Computed values

According to HSE06, oxygen vacancy with 2 incorporated hydrogen atoms near the interface of amorphous HfO₂ on amorphous SiO₂ (0.3 Å into the a-HfO₂ from interface 1) (remark: one site in one model; not checked against measurements) has a binding energy (positive if bound) relative to 2 separate atoms of interstitial H 4.0 Å into the amorphous SiO2 (Fermi level at the CBM of amorphous HfO2) of 1.81 eV.